DFT results

| compound | system | method | remark | segregation energy relative to a substitutional site in bulk RuAl (negative = favorable segregation) [eV] |
|---|---|---|---|---|
| RuAl (CsCl prototype), Σ5 (310)[001] symmetric tilt GB, Ni on Ru site | one Ru atom replaced by solute per 0.84 nm² of GB, 3.2 Å from the boundary plane | DFT-r2SCAN | not checked against measurements | 0.22 |